compound	functional	computed maximum bandgap in the neighbourhood of the Fermi energy [eV]	computed energy separation between the highest filled and lowest empty states [eV]
pyrite-type SnN<sub>2</sub>	hybrid DFT (HSE06)	2.398	2.398